{"formula": "PtGe in contact with Si(111)", "xc": "r²SCAN with HSE06 band edges", "Schottky barrier to the conduction band [eV]": 0.656, "Schottky barrier to the valence band [eV]": 0.463}
{"formula": "HfW₂(110) deposited on cubic GaN(110)", "xc": "r²SCAN+rVV10 with HSE06 band edges", "remark": "this method failed a lab check: a barrier's change between two metals on one substrate", "Schottky barrier to the conduction band [eV]": 0.963, "Schottky barrier to the valence band [eV]": 2.04}
{"formula": "GaN covered by a-Ca₀.₉Al₀.₁O₁.₀₅", "xc": "r²SCAN with hybrid band edges", "remark": "a learned potential made the glass; this method failed a lab check: barrier for electrons", "electron barrier from GaN into Ca₀.₉Al₀.₁O₁.₀₅ [eV]": 1.26}
{"formula": "NbSe₂(0001) deposited on Cs₂P₃(001)", "xc": "r²SCAN+rVV10 with HSE06 band edges", "remark": "this method failed a lab check: a barrier's change between two metals on one substrate", "Schottky barrier to the conduction band [eV]": 1.33, "Schottky barrier to the valence band [eV]": 0.0600}
{"formula": "Mo(100)–single-layer GeS interface", "xc": "r²SCAN+rVV10 with HSE06 band edges", "remark": "the sheet didn't stay whole; this method failed a lab check: a barrier's change between two contacts, against spectra", "Schottky barrier to the conduction band [eV]": 0.876, "Schottky barrier to the valence band [eV]": 1.52}
{"formula": "Ag(001)/Y₂Si₂O₇(111)", "xc": "r²SCAN+rVV10 with HSE06 band edges", "Schottky barrier to the conduction band [eV]": 2.53}
{"formula": "Al(111) deposited on KI(110), lattice match 3", "xc": "r²SCAN+rVV10 with HSE06 band edges", "remark": "this method failed a lab check: a barrier's change between two metals on one substrate", "Schottky barrier to the conduction band [eV]": 2.16, "Schottky barrier to the valence band [eV]": 2.55}
{"formula": "Mo₂N(101) deposited on HoNiSb(110)", "xc": "r²SCAN+rVV10 with HSE06 band edges", "remark": "this method failed a lab check: a barrier's change between two metals on one substrate; 4f levels left out", "Schottky barrier to the conduction band [eV]": 0.230, "Schottky barrier to the valence band [eV]": 0.184}
{"formula": "InBi(001) deposited on Si₂CN₄(100)", "xc": "r²SCAN+rVV10 with HSE06 band edges", "remark": "this method failed a lab check: a barrier's change between two metals on one substrate", "Schottky barrier to the conduction band [eV]": 3.05, "Schottky barrier to the valence band [eV]": 2.72}
{"formula": "Zr₅Ge₃(0001) deposited on KSmS₂(0001)", "xc": "r²SCAN+rVV10 with HSE06 band edges", "remark": "this method failed a lab check: a barrier's change between two metals on one substrate; 4f levels left out", "Schottky barrier to the conduction band [eV]": 1.16, "Schottky barrier to the valence band [eV]": 1.93}
{"formula": "Al(100) deposited on MgGeO₃(110)", "xc": "r²SCAN+rVV10 with HSE06 band edges", "remark": "this method failed a lab check: a barrier's change between two metals on one substrate", "Schottky barrier to the conduction band [eV]": 0.187, "Schottky barrier to the valence band [eV]": 4.40}
{"formula": "PtTe₂(0001) deposited on AgAlSe₂(101)", "xc": "r²SCAN+rVV10 with HSE06 band edges", "remark": "this method failed a lab check: a barrier's change between two metals on one substrate", "Schottky barrier to the conduction band [eV]": 0.977, "Schottky barrier to the valence band [eV]": 1.34}
{"formula": "AlB2-type YSi₂(101̄0) deposited on AgGaS₂(110), lattice match 3", "xc": "r²SCAN+rVV10 with HSE06 band edges", "remark": "this method failed a lab check: a barrier's change between two metals on one substrate", "Schottky barrier to the conduction band [eV]": 0.848, "Schottky barrier to the valence band [eV]": 1.42}
{"formula": "CuSe₂(010) deposited on La₂O₂Te(103)", "xc": "r²SCAN+rVV10 with HSE06 band edges", "remark": "this method failed a lab check: a barrier's change between two metals on one substrate", "Schottky barrier to the conduction band [eV]": 2.58, "Schottky barrier to the valence band [eV]": 0.0343}
{"formula": "Pmmn RuB2(110) on I-4 ZnGa2S4(100)", "xc": "r²SCAN+rVV10 with HSE06 band edges", "remark": "this method failed a lab check: a barrier's change between two metals on one substrate", "Schottky barrier to the conduction band [eV]": 1.51, "Schottky barrier to the valence band [eV]": 2.06}
{"formula": "TiSi in contact with Ge(110)", "xc": "r²SCAN with HSE06 band edges", "Schottky barrier to the conduction band [eV]": 0.529, "Schottky barrier to the valence band [eV]": 0.123}